DFT results

Formula	Space group	Case	Functional	Remark	Result	measured
AlZrN₂	R3̄m, no. 166	same cell size and shape as AlMoN₂	DFT (PBEsol)	-	avg. NN distance rNN 2.033 angstrom; average of the 6 shortest interatomic distances from the Zr site 2.205 angstrom	-
yttrium niobate	Pmn2₁, no. 31	-	MACE-MPA-0 (machine-learned potential)	without LO-TO splitting	ω_max(Γ) 771 1/cm	YNbO4 (M fergusonite (monoclinic), C2/c): highest zone-centre phonon 815 cm⁻¹ (powder, Raman-active modes only, Raman spectroscopy)
Al2SiO5	C2/c	-	DFT (PBEsol)	-	formation enthalpy -3.00 eV atom⁻¹	Al2SiO5 (sillimanite, Pnma): formation enthalpy -2587.8 kJ/mol (298 K)
Ti₂Pd₃AlCl₂	I4̄m2, no. 119	-	DFT-LDA	doubtful: it includes the strain energy of another functional's geometry	formation enthalpy -0.78 eV atom⁻¹	-
Hf3SSe5	-	sheet	DFT-LDA	-	electron affinity χ 5.27 eV	-
Co₃PdGeSi₃	R3, no. 146	-	WC	-	electronic DOS in a window of about ±0.2 eV centered on the Fermi energy 0.442 states/eV per atom	-
LiPd2Sb	Fm-3m	-	rev-vdW-DF2	-	bulk modulus K 104 GPa	-
NbP	P-6m2	-	PET-OMat-S (machine-learned potential)	-	cell volume per atom 16.2 Å³/atom	-
OsSnS	Pmn2₁, no. 31	-	vdW-DF-cx	-	calculated bandgap energy 0.50 eV	-
Mn5CuSe6	R-3	-	rSCAN	not the ground state	electronic DOS in a window of about ±0.4 eV centered on the Fermi energy 0.377 states/eV per atom; spin polarization ratio near the Fermi energy 50.98 %; maximum atom-resolved spin moment 4.243 Bohr magnetons	-
TaRuIrCo	Pmmm, no. 47	-1.6% [100] uniaxial strain	DFT (PBEsol)	-	electronic DOS in a window of about ±0.2 eV centered on the Fermi energy 0.903 states/eV per atom; average electron speed at the Fermi level 3.764 10⁵ m/s; total energy per atom referenced to zero strain 2.837 meV per atom; σ (uniaxial, tension positive) -3.960 GPa	-
α-NaAlO2	R-3m	+1% uniaxial strain along [1-100], other dimensions held	PET-OMat-S (machine-learned potential)	-	total energy per atom referenced to zero strain 0.878 meV per atom; σ (uniaxial, tension positive) 2.915 GPa	-
germanium telluride	F4̄3m, no. 216	-	RPBE	-	energy relative to the R3m phase 180.7 meV per atom	-
LaZnTl	P6₃/mmc, no. 194	-	DFT (PBEsol)	-	formation enthalpy -0.39 eV atom⁻¹	-
Pt₄S₃Se₅	P3m1, no. 156	ordering with P3m1 symmetry, 25% of pairs unlike	rev-vdW-DF2	-	electronic DOS in a window of about ±0.4 eV centered on the Fermi energy 0.270 states/eV per atom	-
Li₂NiO₂	Immm, no. 71	-	rev-vdW-DF2	-	bulk modulus K 99 GPa	-
Fe2Co3Ni3	Fmmm	-	DFT (PBEsol)	-	cell volume per atom 10.6 Å³/atom	-
TiNbCN	P4/mmm, no. 123	-	PET-MAD-S 1.6 (machine-learned potential)	-	cell volume per atom 10.5 Å³/atom	-
Si₂C₃	I4̄m2, no. 119	-2.4% [001] uniaxial strain	DFT-LDA	doubtful	hole conductivity effective mass (directional harmonic mean) 0.663 m0	-
GeSi₂O₆	C222, no. 21	-	DFT (PBEsol)	-	cell volume per atom 14.6 Å³/atom	-
SnGeSi₂O₈	Pm, no. 6	(010) in-plane biaxial strain of -1%	DFT-LDA	-	cell volume per atom 8.9 Å³/atom	-
PtRhCu2	R3m	-	SevenNet-l3i5 (machine-learned potential)	-	G_VRH 60.64 GPa; Young's modulus E in the Hill approximation 164.8 GPa; C11 316.5 GPa; C12 170.6 GPa; C13 124.2 GPa; C33 291.2 GPa	-
AuCuIn₄	I422, no. 97	-	DFT (PBE)	-	formation enthalpy -0.09 eV atom⁻¹	-
dolomite-type CaB₂SnO₆	-	at 12 GPa	DFT (PBEsol)	without LO-TO splitting	ω_max(Γ) 1279 1/cm	-
ZrSnSe₄	P2/m, no. 10	(100) in-plane biaxial strain of +1.5%	DFT (PBE)	-	calculated bandgap energy 0.00 eV	-
WMo3S5Se3	Cm	+0.8% biaxial strain in the (100) plane	PBE+D3(BJ)	-	cell volume per atom 18.5 Å³/atom	-
TiVO₄	Pmn2₁, no. 31	-	DFT (PBEsol)	-	longest O bond length in the first coordination shell 1.950 angstrom	-
MgHf2O5	Cmcm	+0.5% biaxial strain in the (010) plane	DFT (PBEsol)	doubtful	hole conductivity effective mass (directional harmonic mean) 1.024 m0	-
Ga₃AlO₆	Cm, no. 8	+1.5% shear deformation between [100] and [010]	DFT (PBEsol)	-	electron effective mass m* 0.26 m0	-
PtNiGeSi	Pm	-	PET-OMat-S (machine-learned potential)	-	formation enthalpy -0.37 eV atom⁻¹	-
GaAlP2	Cm	+3% biaxial strain in the (010) plane	DFT (PBE)	-	cell volume per atom 21.8 Å³/atom	-
cesium fluoride	F4̄3m, no. 216	-	DFT (PBEsol)	-	D_calc 3.664 g/cm3; avg. NN distance rNN 2.817 angstrom; a-axis length 6.506 angstrom; minimum pair distance r_min around Cs sites 2.817 angstrom	CsF (Fm-3m): density 4.64 g/cm³ (single crystal)